First-principles data

According to DFT (r2SCAN), Ta(Hf)–H(i) in polar orthorhombic HfO2 in Pca21 (charge -2, C1 symmetry, local vibrational mode: the highest of 3) has a KE(defect H)/KE(mode) of 0.99.
At the r2SCAN+rVV10 level, the band of the antisymmetric Ti-Cl stretch of Cl bonded to Ti (mixed with the bend of OH bonded to Hf and Ti; Hf-O stretch of OH bonded to Hf and Ti; the higher in wavenumber of 2 such; one mode per cell) at the reacting site after the step Hf-O-H* + TiCl4 → Hf-O-TiCl3* + HCl (earlier: HfCl4 binds at O-H and loses Cl as HCl, then H2O replaces the grafted group's Cl with OH, releasing HCl (three times)) on α-cristobalite SiO2(101) slab bearing 4.9 single silanols (≡Si-OH) per square nanometer of surface (1.6 nm² per periodic cell) (remark: the product may have lower forms) shows a mean length of the bonds involved in the stretch of 2.217 Å, a Cartesian IFC between the bonded atoms in the bond direction of 13.0 eV/Å² and a band composition (share of the assigned motion) of 39 %.